Computed values

## (H3O)Al(H5O2)F5·2H2O in Pc, No. 7, (010) facet, AlF4 termination above 6 H
r2SCAN+rVV10 results
E_SS − E_V (filled surface states): 0.10 eV
tensile surface stress τ averaged over in-plane directions: 0.5 N/m

## BiGaAl2O6 in C2/c, No. 15, (100) facet, AlO2 termination above O
r²SCAN results
E_SS − E_V (filled surface states): 0.22 eV
tensile surface stress τ averaged over in-plane directions: 1.4 N/m